hydroxylated wurtzite ZnO(0001), with 5.6 bridging OH per nm², etch step *Zn + *OH + HF(g) + NH3(g) → *Zn-F + H2O(g) + NH3(g) (HF turning OH into H2O, with NH3 as the proton's relay), 1.08 nm² cell by r2SCAN+rVV10 (remark: not checked against measurements; a higher saddle may lie on the way; a lower path may exist; the polar slab has an unscreened field; the saddle covers only a later part of the step; the saddle covers only part of the step) => reverse barrier (from the adsorbed products) 0.25 eV